Relaxed structures from a DFT study of Bi on Ta's site at the 1/2⟨111⟩ 71° mixed dislocation in Ta (Im-3m)

They can include metastable forms and reference structures, such as a clean host or a free molecule. Learned potentials proposed many of the starting structures, and made any amorphous part.

The defect in the dipole's cell (BiTa413), relaxed in PBEsol with the first 225 atoms held:
414
Lattice="30.8487 0 -0.4737 1.2608 27.9065 0.4453 0 0 8.5265" pbc="T T T"
Ta 18.21 3.347 -0.18
Ta 26.488 3.178 -0.105
Ta 22.396 5.496 -0.124
Ta 30.56 5.538 -0.113
Ta 26.447 7.771 -0.126
Ta 18.468 7.927 -0.065
Ta 14.782 10.532 0.032
Ta 14.874 15.332 0.028
Ta 7.152 10.682 0.148
Ta 10.999 13.112 0.087
Ta 3.541 8.005 0.234
Ta 10.897 8.396 0.165
Ta 4.018 3.467 0.433
Ta 8.194 5.916 0.442
Ta 8.321 1.388 0.553
Ta 16.731 1.161 0.71
Ta 12.544 3.618 0.685
Ta 20.988 3.244 0.791
Ta 25.112 5.465 0.83
Ta 16.938 5.655 0.817
Ta 29.119 7.811 0.797
Ta 29.246 3.231 0.864
Ta 21.11 7.844 0.857
Ta 17.312 10.373 0.935
Ta 13.34 8.198 1.018
Ta 13.573 13.009 0.996
Ta 13.613 17.757 0.997
Ta 9.647 20.142 1.04
Ta 13.698 22.417 1.038
Ta 9.606 24.735 1.019
Ta 5.402 26.893 0.951
Ta 6.077 8.172 1.098
Ta 9.707 10.812 1.052
Ta 9.69 15.467 1.05
Ta 13.751 26.983 1.077
Ta 2.459 5.63 1.303
Ta 2.677 1.157 1.415
Ta 6.875 3.611 1.431
Ta 11.108 1.388 1.567
Ta 19.551 1.027 1.691
Ta 15.388 3.482 1.689
Ta 11.217 5.923 1.664
Ta 23.741 3.183 1.763
Ta 27.831 5.48 1.782
Ta 19.676 5.563 1.765
Ta 23.771 7.785 1.788
Ta 19.88 10.25 1.843
Ta 15.867 8.04 1.885
Ta 8.526 8.387 1.937
Ta 16.119 12.861 1.906
Ta 16.213 17.662 1.913
Ta 8.203 26.988 1.936
Ta 12.26 10.707 1.957
Ta 8.401 13.1 2.016
Ta 12.291 15.434 1.957
Ta 8.356 17.796 2.011
Ta 12.322 20.127 1.968
Ta 16.417 22.349 1.992
Ta 8.263 22.433 1.974
Ta 12.353 24.729 1.994
Ta 4.626 10.489 2.079
Ta 16.543 26.885 2.065
Ta 0.925 7.888 2.187
Ta 1.184 3.33 2.306
Ta 5.258 5.752 2.266
Ta 5.515 1.293 2.397
Ta 9.711 3.66 2.478
Ta 13.907 1.295 2.568
Ta 26.488 3.178 2.737
Ta 18.21 3.347 2.662
Ta 22.396 5.496 2.718
Ta 30.56 5.538 2.73
Ta 14.147 5.773 2.69
Ta 26.447 7.771 2.716
Ta 18.468 7.927 2.778
Ta 14.782 10.532 2.874
Ta 10.998 13.112 2.929
Ta 14.874 15.332 2.871
Ta 10.988 17.809 2.925
Ta 14.983 20.069 2.899
Ta 10.982 22.448 2.926
Ta 6.848 24.683 2.892
Ta 10.978 27.022 2.926
Ta 10.897 8.396 3.007
Ta 7.152 10.682 2.99
Ta 15.106 24.668 2.965
Ta 3.541 8.005 3.076
Ta 4.018 3.467 3.275
Ta 8.194 5.916 3.284
Ta 8.321 1.388 3.396
Ta 12.544 3.618 3.527
Ta 16.731 1.161 3.552
Ta 20.988 3.244 3.633
Ta 29.119 7.81 3.639
Ta 29.246 3.231 3.706
Ta 25.112 5.465 3.672
Ta 16.938 5.655 3.659
Ta 21.11 7.844 3.699
Ta 17.312 10.373 3.777
Ta 13.573 13.009 3.838
Ta 13.613 17.757 3.839
Ta 5.402 26.893 3.793
Ta 6.078 8.172 3.94
Ta 13.341 8.199 3.86
Ta 9.707 10.812 3.894
Ta 9.69 15.466 3.893
Ta 9.647 20.142 3.882
Ta 13.698 22.417 3.88
Ta 9.606 24.735 3.861
Ta 13.751 26.983 3.919
Ta 2.459 5.63 4.145
Ta 2.677 1.157 4.257
Ta 6.875 3.611 4.273
Ta 11.108 1.388 4.409
Ta 19.551 1.027 4.533
Ta 15.388 3.482 4.531
Ta 11.216 5.923 4.506
Ta 23.74 3.183 4.605
Ta 27.831 5.48 4.624
Ta 19.676 5.563 4.607
Ta 23.771 7.785 4.63
Ta 15.867 8.04 4.727
Ta 19.88 10.25 4.685
Ta 16.119 12.861 4.748
Ta 8.527 8.387 4.779
Ta 12.26 10.707 4.799
Ta 12.291 15.434 4.799
Ta 16.213 17.662 4.755
Ta 12.322 20.127 4.81
Ta 16.417 22.349 4.834
Ta 8.263 22.433 4.816
Ta 12.353 24.729 4.836
Ta 8.203 26.988 4.778
Ta 4.626 10.489 4.921
Ta 8.401 13.1 4.858
Ta 8.356 17.796 4.853
Ta 16.543 26.885 4.907
Ta 0.925 7.888 5.029
Ta 1.184 3.33 5.148
Ta 5.258 5.752 5.108
Ta 5.515 1.293 5.239
Ta 9.711 3.66 5.32
Ta 13.907 1.295 5.41
Ta 18.21 3.347 5.504
Ta 14.147 5.773 5.532
Ta 26.488 3.178 5.58
Ta 22.396 5.496 5.561
Ta 30.56 5.538 5.572
Ta 26.447 7.771 5.558
Ta 18.468 7.927 5.62
Ta 14.782 10.532 5.716
Ta 14.874 15.332 5.713
Ta 14.984 20.069 5.741
Ta 6.848 24.683 5.734
Ta 10.897 8.396 5.849
Ta 7.152 10.682 5.833
Ta 10.999 13.113 5.771
Ta 10.988 17.809 5.767
Ta 10.982 22.448 5.768
Ta 15.106 24.668 5.807
Ta 10.978 27.022 5.768
Ta 3.541 8.005 5.918
Ta 4.018 3.467 6.117
Ta 8.194 5.916 6.127
Ta 8.321 1.388 6.238
Ta 16.731 1.161 6.394
Ta 12.544 3.618 6.369
Ta 20.988 3.244 6.476
Ta 29.246 3.231 6.548
Ta 25.112 5.465 6.514
Ta 16.938 5.655 6.501
Ta 21.11 7.843 6.541
Ta 29.119 7.811 6.482
Ta 17.312 10.373 6.619
Ta 5.402 26.893 6.635
Ta 13.341 8.198 6.702
Ta 9.707 10.812 6.736
Ta 13.573 13.009 6.68
Ta 9.69 15.467 6.735
Ta 13.613 17.757 6.681
Ta 9.647 20.142 6.724
Ta 13.698 22.417 6.722
Ta 9.606 24.735 6.703
Ta 6.077 8.172 6.782
Ta 13.751 26.983 6.761
Ta 2.459 5.63 6.987
Ta 2.677 1.157 7.099
Ta 6.875 3.611 7.115
Ta 11.108 1.388 7.251
Ta 11.217 5.923 7.347
Ta 19.551 1.027 7.376
Ta 23.741 3.183 7.447
Ta 15.388 3.482 7.373
Ta 19.676 5.563 7.45
Ta 27.831 5.48 7.467
Ta 23.771 7.785 7.473
Ta 19.88 10.25 7.527
Ta 15.867 8.04 7.57
Ta 8.527 8.387 7.621
Ta 12.26 10.707 7.641
Ta 16.119 12.861 7.591
Ta 12.291 15.434 7.642
Ta 16.213 17.662 7.598
Ta 8.203 26.988 7.62
Ta 8.401 13.1 7.7
Ta 8.356 17.796 7.695
Ta 12.322 20.127 7.653
Ta 16.417 22.349 7.676
Ta 8.263 22.433 7.659
Ta 12.353 24.729 7.678
Ta 16.543 26.885 7.75
Ta 4.626 10.49 7.763
Ta 0.925 7.888 7.871
Ta 1.184 3.33 7.99
Ta 5.258 5.752 7.95
Ta 5.515 1.293 8.081
Ta 9.712 3.66 8.162
Ta 13.907 1.295 8.252
Ta 14.147 5.772 8.374
Ta 10.988 17.809 8.61
Ta 14.983 20.069 8.584
Ta 10.982 22.448 8.611
Ta 6.848 24.683 8.577
Ta 15.106 24.668 8.65
Ta 10.978 27.022 8.611
Ta 22.343 0.93 -0.164
Ta 30.353 10.19 -0.19
Ta 30.263 14.943 -0.194
Ta 22.48 10.154 -0.083
Ta 26.404 12.442 -0.138
Ta 22.517 14.905 -0.088
Ta 26.36 17.042 -0.112
Ta 30.164 19.727 -0.106
Ta 30.691 1.02 -0.037
Ta 18.66 12.711 -0.026
Ta 7.096 15.404 0.149
Ta 19.143 22.262 0.097
Ta 3.283 12.796 0.21
Ta 23.528 24.304 0.229
Ta 19.357 26.754 0.204
Ta 27.774 26.529 0.358
Ta 27.946 22.048 0.505
Ta 25.186 19.522 0.737
Ta 25.116 0.891 0.828
Ta 25.104 10.101 0.831
Ta 29.001 12.501 0.77
Ta 25.077 14.766 0.837
Ta 28.953 17.22 0.784
Ta 21.217 12.58 0.883
Ta 17.43 15.197 0.939
Ta 21.305 17.377 0.88
Ta 17.617 19.984 0.976
Ta 5.543 22.379 1.028
Ta 1.237 24.449 0.96
Ta 5.831 12.966 1.113
Ta 5.75 17.715 1.108
Ta 21.919 22.143 1.058
Ta 17.877 24.568 1.093
Ta 2.087 10.317 1.183
Ta 1.969 15.105 1.183
Ta 1.796 19.902 1.179
Ta 22.184 26.623 1.187
Ta 26.391 24.255 1.279
Ta 30.58 26.623 1.362
Ta 30.854 22.157 1.506
Ta 27.735 10.116 1.746
Ta 27.687 14.822 1.736
Ta 31.472 17.421 1.678
Ta 27.892 0.928 1.821
Ta 23.8 12.476 1.8
Ta 19.972 15.047 1.848
Ta 23.837 17.215 1.788
Ta 27.567 19.547 1.855
Ta 20.208 19.868 1.865
Ta 4.065 24.587 1.929
Ta 0.729 12.63 2.147
Ta 4.519 15.272 2.086
Ta 4.343 20.022 2.056
Ta 24.854 21.996 2.07
Ta 20.694 24.436 2.065
Ta 24.99 26.521 2.187
Ta 29.234 24.31 2.321
Ta 30.266 14.933 2.648
Ta 22.344 0.929 2.678
Ta 30.352 10.192 2.651
Ta 26.404 12.449 2.704
Ta 26.389 17.12 2.713
Ta 22.724 19.718 2.721
Ta 30.015 19.731 2.694
Ta 30.693 1.023 2.807
Ta 22.48 10.153 2.759
Ta 18.659 12.711 2.815
Ta 22.518 14.907 2.756
Ta 18.774 17.534 2.819
Ta 2.569 26.759 2.817
Ta 2.793 22.289 2.936
Ta 19.148 22.259 2.937
Ta 7.094 15.403 2.991
Ta 6.984 20.103 2.964
Ta 19.36 26.753 3.046
Ta 3.281 12.797 3.052
Ta 3.166 17.584 3.057
Ta 23.544 24.296 3.069
Ta 27.774 26.529 3.203
Ta 27.905 22.009 3.307
Ta 28.996 12.504 3.612
Ta 28.937 17.227 3.607
Ta 25.17 19.522 3.568
Ta 25.115 0.893 3.67
Ta 25.104 10.103 3.674
Ta 21.217 12.578 3.727
Ta 25.091 14.802 3.667
Ta 21.303 17.372 3.72
Ta 17.431 15.196 3.781
Ta 17.614 19.984 3.814
Ta 1.232 24.444 3.799
Ta 21.936 22.153 3.9
Ta 5.54 22.377 3.873
Ta 17.879 24.568 3.934
Ta 2.087 10.314 4.025
Ta 5.83 12.967 3.955
Ta 1.965 15.115 4.026
Ta 5.746 17.716 3.95
Ta 1.72 19.904 4.011
Ta 22.188 26.618 4.03
Ta 26.387 24.255 4.125
Ta 30.58 26.62 4.205
Ta 30.845 22.149 4.351
Ta 31.464 17.422 4.527
Ta 27.735 10.117 4.585
Ta 23.799 12.478 4.639
Ta 27.691 14.819 4.583
Ta 23.825 17.211 4.632
Ta 27.532 19.536 4.643
Ta 27.891 0.927 4.664
Ta 19.973 15.047 4.689
Ta 20.203 19.87 4.71
Ta 4.061 24.584 4.77
Ta 4.518 15.273 4.926
Ta 4.328 20.024 4.893
Ta 24.871 21.997 4.928
Ta 20.692 24.44 4.906
Ta 0.73 12.629 4.989
Ta 24.988 26.529 5.027
Ta 29.233 24.32 5.157
Ta 22.344 0.93 5.521
Ta 30.352 10.19 5.494
Ta 26.4 12.445 5.547
Ta 30.279 14.903 5.476
Ta 26.366 17.103 5.537
Ta 30.024 19.728 5.528
Ta 30.691 1.022 5.648
Ta 22.481 10.156 5.601
Ta 22.519 14.9 5.598
Ta 22.684 19.708 5.555
Ta 18.659 12.711 5.657
Ta 18.774 17.534 5.661
Ta 2.567 26.758 5.659
Ta 7.095 15.405 5.832
Ta 6.977 20.103 5.805
Ta 2.8 22.283 5.776
Ta 19.144 22.262 5.781
Ta 3.282 12.798 5.895
Ta 3.167 17.59 5.894
Ta 23.537 24.302 5.909
Ta 19.358 26.756 5.887
Ta 27.77 26.531 6.048
Ta 27.9 22.055 6.108
Ta 28.976 17.16 6.427
Ta 25.111 19.542 6.401
Ta 25.116 0.892 6.513
Ta 25.104 10.101 6.516
Ta 28.999 12.499 6.454
Ta 25.094 14.803 6.511
Ta 21.217 12.578 6.568
Ta 17.43 15.197 6.623
Ta 21.297 17.367 6.566
Ta 1.233 24.444 6.641
Ta 17.614 19.983 6.658
Ta 21.908 22.148 6.742
Ta 5.541 22.378 6.713
Ta 5.83 12.967 6.796
Ta 5.747 17.715 6.792
Ta 1.72 19.907 6.842
Ta 17.878 24.569 6.776
Ta 2.087 10.315 6.867
Ta 1.971 15.11 6.87
Ta 22.182 26.623 6.871
Ta 26.376 24.245 6.956
Ta 30.578 26.618 7.049
Ta 30.85 22.154 7.191
Ta 27.735 10.116 7.429
Ta 27.689 14.795 7.424
Ta 31.484 17.419 7.367
Ta 27.891 0.926 7.504
Ta 23.801 12.478 7.477
Ta 19.972 15.045 7.532
Ta 23.833 17.217 7.471
Bi 27.607 19.508 7.513
Ta 20.203 19.87 7.558
Ta 4.063 24.585 7.613
Ta 4.339 20.023 7.726
Ta 20.688 24.44 7.748
Ta 0.729 12.631 7.837
Ta 4.521 15.271 7.768
Ta 24.756 22.032 7.764
Ta 24.989 26.524 7.867
Ta 29.222 24.301 8.01
Ta 22.737 19.714 8.415
Ta 18.776 17.533 8.504
Ta 2.569 26.759 8.501
Ta 6.984 20.103 8.647
Ta 2.811 22.293 8.614
Ta 3.181 17.577 8.734

The defect in the dipole's cell (BiTa413), relaxed in PBEsol with the first 222 atoms held:
414
Lattice="30.8487 0 -0.4737 1.2608 27.9065 0.4453 0 0 8.5265" pbc="T T T"
Ta 18.21 3.347 -0.18
Ta 26.488 3.178 -0.105
Ta 22.396 5.496 -0.124
Ta 30.56 5.538 -0.113
Ta 26.447 7.771 -0.126
Ta 18.468 7.927 -0.065
Ta 30.692 1.021 -0.037
Ta 14.782 10.532 0.032
Ta 7.152 10.682 0.148
Ta 10.999 13.112 0.087
Ta 7.092 15.407 0.147
Ta 3.541 8.005 0.234
Ta 10.897 8.396 0.165
Ta 4.018 3.467 0.433
Ta 8.194 5.916 0.442
Ta 8.321 1.388 0.553
Ta 16.731 1.161 0.71
Ta 12.544 3.618 0.685
Ta 20.988 3.244 0.791
Ta 25.112 5.465 0.83
Ta 16.938 5.655 0.817
Ta 29.119 7.811 0.797
Ta 29.246 3.231 0.864
Ta 21.11 7.844 0.857
Ta 17.312 10.373 0.935
Ta 13.34 8.198 1.018
Ta 13.573 13.009 0.996
Ta 13.613 17.757 0.997
Ta 9.647 20.142 1.04
Ta 5.534 22.376 1.026
Ta 13.698 22.417 1.038
Ta 9.606 24.735 1.019
Ta 5.402 26.893 0.951
Ta 6.077 8.172 1.098
Ta 9.707 10.812 1.052
Ta 5.829 12.969 1.112
Ta 9.69 15.467 1.05
Ta 5.74 17.719 1.105
Ta 13.751 26.983 1.077
Ta 2.086 10.318 1.183
Ta 2.459 5.63 1.303
Ta 2.677 1.157 1.415
Ta 6.875 3.611 1.431
Ta 11.108 1.388 1.567
Ta 15.388 3.482 1.689
Ta 11.217 5.923 1.664
Ta 23.741 3.183 1.763
Ta 27.831 5.48 1.782
Ta 19.676 5.563 1.765
Ta 23.771 7.785 1.788
Ta 15.867 8.04 1.885
Ta 8.526 8.387 1.937
Ta 8.203 26.988 1.936
Ta 12.26 10.707 1.957
Ta 8.401 13.1 2.016
Ta 12.291 15.434 1.957
Ta 8.356 17.796 2.011
Ta 12.322 20.127 1.968
Ta 8.263 22.433 1.974
Ta 12.353 24.729 1.994
Ta 4.626 10.489 2.079
Ta 16.543 26.885 2.065
Ta 0.925 7.888 2.187
Ta 1.184 3.33 2.306
Ta 5.258 5.752 2.266
Ta 5.515 1.293 2.397
Ta 9.711 3.66 2.478
Ta 13.907 1.295 2.568
Ta 26.488 3.178 2.737
Ta 18.21 3.347 2.662
Ta 22.396 5.496 2.718
Ta 30.56 5.538 2.73
Ta 14.147 5.773 2.69
Ta 26.447 7.771 2.716
Ta 30.692 1.021 2.806
Ta 18.468 7.927 2.778
Ta 14.782 10.532 2.874
Ta 10.998 13.112 2.929
Ta 10.988 17.809 2.925
Ta 10.982 22.448 2.926
Ta 6.848 24.683 2.892
Ta 10.978 27.022 2.926
Ta 10.897 8.396 3.007
Ta 7.152 10.682 2.99
Ta 7.092 15.407 2.989
Ta 6.974 20.103 2.959
Ta 3.541 8.005 3.076
Ta 4.018 3.467 3.275
Ta 8.194 5.916 3.284
Ta 8.321 1.388 3.396
Ta 12.544 3.618 3.527
Ta 16.731 1.161 3.552
Ta 20.988 3.244 3.633
Ta 29.119 7.81 3.639
Ta 29.246 3.231 3.706
Ta 25.112 5.465 3.672
Ta 16.938 5.655 3.659
Ta 21.11 7.844 3.699
Ta 17.312 10.373 3.777
Ta 13.573 13.009 3.838
Ta 13.613 17.757 3.839
Ta 5.402 26.893 3.793
Ta 6.078 8.172 3.94
Ta 13.341 8.199 3.86
Ta 9.707 10.812 3.894
Ta 9.69 15.466 3.893
Ta 5.74 17.719 3.947
Ta 9.647 20.142 3.882
Ta 5.534 22.376 3.869
Ta 13.698 22.417 3.88
Ta 9.606 24.735 3.861
Ta 13.751 26.983 3.919
Ta 2.086 10.318 4.026
Ta 5.829 12.969 3.954
Ta 2.459 5.63 4.145
Ta 2.677 1.157 4.257
Ta 6.875 3.611 4.273
Ta 11.108 1.388 4.409
Ta 15.388 3.482 4.531
Ta 11.216 5.923 4.506
Ta 23.74 3.183 4.605
Ta 27.831 5.48 4.624
Ta 19.676 5.563 4.607
Ta 23.771 7.785 4.63
Ta 15.867 8.04 4.727
Ta 8.527 8.387 4.779
Ta 12.26 10.707 4.799
Ta 12.291 15.434 4.799
Ta 12.322 20.127 4.81
Ta 8.263 22.433 4.816
Ta 12.353 24.729 4.836
Ta 8.203 26.988 4.778
Ta 4.626 10.489 4.921
Ta 8.401 13.1 4.858
Ta 8.356 17.796 4.853
Ta 16.543 26.885 4.907
Ta 0.925 7.888 5.029
Ta 1.184 3.33 5.148
Ta 5.258 5.752 5.108
Ta 5.515 1.293 5.239
Ta 9.711 3.66 5.32
Ta 13.907 1.295 5.41
Ta 18.21 3.347 5.504
Ta 14.147 5.773 5.532
Ta 30.692 1.021 5.648
Ta 26.488 3.178 5.58
Ta 22.396 5.496 5.561
Ta 30.56 5.538 5.572
Ta 26.447 7.771 5.558
Ta 18.468 7.927 5.62
Ta 14.782 10.532 5.716
Ta 6.848 24.683 5.734
Ta 10.897 8.396 5.849
Ta 7.152 10.682 5.833
Ta 10.999 13.113 5.771
Ta 7.092 15.407 5.831
Ta 10.988 17.809 5.767
Ta 6.974 20.103 5.801
Ta 10.982 22.448 5.768
Ta 10.978 27.022 5.768
Ta 3.541 8.005 5.918
Ta 4.018 3.467 6.117
Ta 8.194 5.916 6.127
Ta 8.321 1.388 6.238
Ta 16.731 1.161 6.394
Ta 12.544 3.618 6.369
Ta 20.988 3.244 6.476
Ta 29.246 3.231 6.548
Ta 25.112 5.465 6.514
Ta 16.938 5.655 6.501
Ta 21.11 7.843 6.541
Ta 29.119 7.811 6.482
Ta 17.312 10.373 6.619
Ta 5.402 26.893 6.635
Ta 13.341 8.198 6.702
Ta 9.707 10.812 6.736
Ta 13.573 13.009 6.68
Ta 9.69 15.467 6.735
Ta 13.613 17.757 6.681
Ta 9.647 20.142 6.724
Ta 5.534 22.376 6.711
Ta 13.698 22.417 6.722
Ta 9.606 24.735 6.703
Ta 6.077 8.172 6.782
Ta 5.829 12.969 6.796
Ta 5.74 17.719 6.789
Ta 13.751 26.983 6.761
Ta 2.086 10.318 6.868
Ta 2.459 5.63 6.987
Ta 2.677 1.157 7.099
Ta 6.875 3.611 7.115
Ta 11.108 1.388 7.251
Ta 11.217 5.923 7.347
Ta 23.741 3.183 7.447
Ta 15.388 3.482 7.373
Ta 19.676 5.563 7.45
Ta 27.831 5.48 7.467
Ta 23.771 7.785 7.473
Ta 15.867 8.04 7.57
Ta 8.527 8.387 7.621
Ta 12.26 10.707 7.641
Ta 12.291 15.434 7.642
Ta 8.203 26.988 7.62
Ta 8.401 13.1 7.7
Ta 8.356 17.796 7.695
Ta 12.322 20.127 7.653
Ta 8.263 22.433 7.659
Ta 12.353 24.729 7.678
Ta 16.543 26.885 7.75
Ta 4.626 10.49 7.763
Ta 0.925 7.888 7.871
Ta 1.184 3.33 7.99
Ta 5.258 5.752 7.95
Ta 5.515 1.293 8.081
Ta 9.712 3.66 8.162
Ta 13.907 1.295 8.252
Ta 14.147 5.772 8.374
Ta 10.988 17.809 8.61
Ta 6.974 20.103 8.643
Ta 10.982 22.448 8.611
Ta 6.848 24.683 8.577
Ta 10.978 27.022 8.611
Ta 22.343 0.93 -0.162
Ta 30.353 10.193 -0.191
Ta 30.264 14.949 -0.191
Ta 22.48 10.15 -0.083
Ta 26.401 12.441 -0.134
Ta 22.518 14.898 -0.087
Ta 18.657 12.708 -0.027
Ta 14.869 15.329 0.026
Ta 19.131 22.266 0.094
Ta 3.28 12.799 0.209
Ta 23.551 24.292 0.231
Ta 19.362 26.752 0.202
Ta 27.771 26.526 0.369
Ta 28.026 22.04 0.491
Bi 25.144 19.494 0.745
Ta 25.116 0.893 0.831
Ta 25.106 10.102 0.831
Ta 29.002 12.507 0.774
Ta 25.095 14.779 0.829
Ta 28.936 17.247 0.78
Ta 21.216 12.575 0.881
Ta 17.425 15.191 0.938
Ta 21.29 17.372 0.875
Ta 17.602 19.984 0.978
Ta 1.246 24.457 0.961
Ta 1.723 19.908 1.15
Ta 21.933 22.133 1.052
Ta 17.881 24.567 1.09
Ta 1.963 15.109 1.181
Ta 22.189 26.614 1.184
Ta 26.393 24.247 1.288
Ta 30.585 26.627 1.363
Ta 30.878 22.17 1.5
Ta 19.551 1.028 1.692
Ta 27.737 10.115 1.746
Ta 27.69 14.819 1.741
Ta 31.476 17.414 1.677
Ta 27.891 0.927 1.822
Ta 19.879 10.247 1.844
Ta 23.804 12.469 1.797
Ta 19.964 15.045 1.843
Ta 23.794 17.132 1.822
Ta 16.117 12.859 1.907
Ta 16.204 17.657 1.911
Ta 27.64 19.557 1.855
Ta 20.204 19.87 1.864
Ta 4.068 24.588 1.928
Ta 4.329 20.023 2.047
Ta 16.409 22.354 1.99
Ta 0.73 12.635 2.15
Ta 4.517 15.276 2.084
Ta 24.892 22.048 2.148
Ta 20.701 24.429 2.068
Ta 24.99 26.53 2.188
Ta 29.237 24.311 2.332
Ta 30.263 14.943 2.649
Ta 22.344 0.931 2.679
Ta 30.352 10.196 2.652
Ta 26.405 12.445 2.707
Ta 26.403 17.105 2.716
Ta 22.735 19.696 2.706
Ta 30.077 19.741 2.681
Ta 22.48 10.15 2.759
Ta 18.658 12.711 2.814
Ta 22.503 14.86 2.771
Ta 18.769 17.532 2.815
Ta 2.574 26.763 2.817
Ta 14.87 15.33 2.869
Ta 14.98 20.069 2.895
Ta 2.799 22.288 2.929
Ta 19.142 22.257 2.932
Ta 3.162 17.591 3.049
Ta 15.104 24.67 2.965
Ta 19.364 26.751 3.044
Ta 3.281 12.798 3.052
Ta 23.541 24.309 3.083
Ta 27.773 26.531 3.209
Ta 27.923 22.006 3.328
Ta 29.003 12.508 3.611
Ta 28.944 17.241 3.618
Ta 25.216 19.527 3.613
Ta 25.117 0.893 3.674
Ta 25.106 10.102 3.675
Ta 21.216 12.572 3.729
Ta 25.093 14.804 3.669
Ta 21.31 17.376 3.715
Ta 17.428 15.194 3.781
Ta 17.614 19.985 3.811
Ta 1.243 24.457 3.803
Ta 21.94 22.127 3.891
Ta 17.883 24.566 3.933
Ta 1.962 15.111 4.024
Ta 1.723 19.908 3.998
Ta 22.187 26.616 4.029
Ta 26.384 24.255 4.118
Ta 30.58 26.623 4.204
Ta 30.853 22.176 4.343
Ta 19.55 1.029 4.533
Ta 31.471 17.419 4.524
Ta 27.738 10.116 4.587
Ta 23.805 12.475 4.639
Ta 27.692 14.816 4.586
Ta 23.833 17.198 4.642
Ta 27.89 0.926 4.666
Ta 19.879 10.246 4.686
Ta 16.117 12.859 4.748
Ta 19.971 15.05 4.688
Ta 27.58 19.537 4.688
Ta 20.203 19.866 4.695
Ta 16.205 17.659 4.751
Ta 16.411 22.353 4.83
Ta 4.067 24.587 4.77
Ta 4.516 15.275 4.926
Ta 4.329 20.024 4.891
Ta 20.703 24.427 4.91
Ta 0.729 12.635 4.991
Ta 24.886 22.001 4.951
Ta 24.986 26.527 5.032
Ta 29.231 24.305 5.173
Ta 22.342 0.932 5.522
Ta 30.354 10.193 5.494
Ta 26.401 12.448 5.55
Ta 30.263 14.951 5.491
Ta 26.381 17.119 5.54
Ta 22.742 19.699 5.539
Ta 30.034 19.751 5.515
Ta 22.48 10.152 5.602
Ta 22.515 14.889 5.598
Ta 18.659 12.709 5.657
Ta 14.871 15.328 5.711
Ta 18.769 17.527 5.652
Ta 14.973 20.069 5.735
Ta 2.572 26.76 5.658
Ta 2.797 22.286 5.773
Ta 19.149 22.263 5.773
Ta 15.104 24.67 5.806
Ta 3.28 12.799 5.894
Ta 3.162 17.592 5.891
Ta 23.54 24.302 5.92
Ta 19.362 26.752 5.887
Ta 27.771 26.523 6.049
Ta 27.94 22.006 6.186
Ta 25.18 19.531 6.403
Ta 25.116 0.891 6.516
Ta 25.106 10.102 6.514
Ta 29.002 12.506 6.451
Ta 25.096 14.807 6.517
Ta 28.932 17.245 6.463
Ta 21.216 12.573 6.57
Ta 17.427 15.193 6.621
Ta 21.3 17.373 6.564
Ta 17.598 19.982 6.648
Ta 1.242 24.453 6.644
Ta 21.933 22.134 6.736
Ta 1.717 19.906 6.843
Ta 17.879 24.569 6.774
Ta 1.963 15.112 6.866
Ta 22.187 26.619 6.871
Ta 26.38 24.256 6.963
Ta 30.584 26.627 7.047
Ta 30.867 22.166 7.185
Ta 19.552 1.026 7.376
Ta 27.737 10.115 7.43
Ta 27.707 14.78 7.415
Ta 31.468 17.425 7.364
Ta 27.891 0.926 7.507
Ta 19.879 10.247 7.528
Ta 23.801 12.471 7.481
Ta 19.966 15.039 7.531
Ta 23.815 17.19 7.466
Ta 27.565 19.538 7.517
Ta 20.129 19.863 7.526
Ta 16.116 12.858 7.59
Ta 16.201 17.657 7.594
Ta 4.068 24.587 7.612
Ta 4.325 20.024 7.729
Ta 16.408 22.355 7.674
Ta 20.697 24.432 7.749
Ta 0.729 12.637 7.835
Ta 4.516 15.276 7.768
Ta 24.848 22.04 7.752
Ta 24.986 26.527 7.878
Ta 29.245 24.313 8.013
Ta 22.596 19.696 8.341
Ta 30.022 19.747 8.349
Ta 26.41 17.042 8.366
Ta 18.754 17.519 8.502
Ta 2.575 26.761 8.501
Ta 14.973 20.069 8.579
Ta 2.8 22.289 8.613
Ta 15.103 24.67 8.648
Ta 3.16 17.591 8.732
